MgCdSeS [P3m1] by Boltzmann equation in r²SCAN+rVV10 → share of the lattice thermal conductivity that is tunnelling between modes at 300 K by the Boltzmann equation in r2SCAN 0.71 %, ratio of the best direction's lattice thermal conductivity to the worst's at 300 K by the Boltzmann equation in r2SCAN 1.45, lattice thermal conductivity in r2SCAN with dispersion forces at 300 K in the worst direction 7.00 W/(m K), mean width of the phonons, as a share of their frequency, at 300 K by the Boltzmann equation in r2SCAN 1.49 %, mean lattice thermal conductivity at 300 K by the Boltzmann equation in r2SCAN 9.04 W/(m K)